- YTiRu2 [P4/mmm]: DFT-HSE06 mean density of states in a window of roughly ±0.2 eV centred on EF 0.354 states/eV per atom, average vF 7.209 10⁵ m/s
- LuBi3O4Br4 [I4mm, No. 107]: HSE06+D3(BJ) direction-averaged hole mass mh (harmonic mean) 0.963 m₀, polycrystalline shear modulus in the Voigt-Reuss-Hill approximation 30.95 GPa, VRH Young's modulus 76.06 GPa, maximum zone-centre vibrational frequency of the computational cell 558.7 cm^-1, LuOBr–BiOBr mixing energy (P4/nmm endmembers as reference) 7.932 meV/atom, Poisson's ratio νH in the Hill approximation 0.229
- Ti2GaN [R-3m, No. 166], at 10 GPa: optB86b-vdW mean density of states in a window of roughly ±0.2 eV centred on EF 0.378 states/eV per atom, average vF 3.579 10⁵ m/s
- K2ThCu2S4 [C2/m, No. 12], at 6 GPa: DFT-PBEsol softest optical mode frequency at q = 0 (negative if unstable) 83.96 cm^-1
- Cs2PtF6 [Fm-3m, No. 225]: PET-MAD-S 1.6 (machine-learned potential) ΔEf -2.4 eV/atom
- PoGa2Te4 [I4/m, No. 87]: DFT (LDA) polycrystalline shear modulus in the Voigt-Reuss-Hill approximation 20.27 GPa, VRH Young's modulus 47.98 GPa, elastic constant C11 53.01 GPa, elastic constant C12 4.22 GPa, elastic constant C13 11.94 GPa
- CuIrS2 [P2_1/m, No. 11]: DFT-HSE06 (remark: doubtful) ΔEf -0.5 eV/atom
- PbCd2ZnSe4 [Pm]: DFT-PBEsol (remark: without LO-TO splitting) highest Γ-point phonon frequency 214 cm^-1
- YAgOSe [R-3m, No. 166]: DFT-r2SCAN V/N 19 Å3/atom
- RbAuI2 [P63/mmc]: DFT-PBEsol effective mass of electrons 0.55 m₀
- Cd2SiSeS3 [P1, No. 1]: PET-OMAD-S (machine-learned potential) softest optical mode frequency at q = 0 (negative if unstable) 61.23 cm^-1
- Zn3InAl [P6_3mc, No. 186]: PET-OMat-S (machine-learned potential) polycrystalline shear modulus in the Voigt-Reuss-Hill approximation 11.84 GPa, VRH Young's modulus 33.11 GPa, elastic constant C11 72.10 GPa, elastic constant C12 45.75 GPa, elastic constant C13 43.10 GPa, elastic constant C33 83.86 GPa
- Hf2SnS4TeSe [Cm, No. 8]: vdW-DF-C09 (remark: doubtful: it includes the strain energy of another functional's geometry) Hf2SnS4Se2–Hf2SnS4Te2 mixing energy (Cm endmembers as reference) -10.17 meV/atom
- Y2Ga2AlN5 [R3m, No. 160]: rev-vdW-DF2 theoretical VBM–CBM gap 1.5 eV
- CaMnS2O8 [C2/m]: DFT-PBEsol effective mass of electrons 2.49 m₀
- skutterudite CoSb3: DD-RSH-CAM theoretical lowest direct band-gap energy E_dir 1.065 eV; vs experiment: band gap 0.04 eV (skutterudite, single crystal, Shubnikov-de Haas)
- NaF2 [C2/m, No. 12]: DFT-r2SCAN (remark: without LO-TO splitting) highest Γ-point phonon frequency 544 cm^-1
- Fr2ZnF4 [I4/mmm, No. 139]: PET-MAD-S 1.6 (machine-learned potential) V/N 20 Å3/atom
- ordered CdAs0.25P1.75 [P2, No. 3]: DFT-PBEsol V/N 22 Å3/atom
- YZnNS [R-3m, No. 166]: rVV10 ΔEf -1.0 eV/atom
- Ti3Mo [Cmcm, No. 63]: rev-vdW-DF2 mean density of states in a window of roughly ±0.2 eV centred on EF 1.416 states/eV per atom
- NaAlSe2 [C2, No. 5]: DFT-r2SCAN (remark: without LO-TO splitting) highest Γ-point phonon frequency 443 cm^-1
- CaMgPd2Si2 [P-3m1, No. 164]: DFT-PBEsol ΔEf -0.7 eV/atom
- GaAl2As3 [Immm, No. 71]: DFT-HSE06 softest optical mode frequency at q = 0 (negative if unstable) 46.50 cm^-1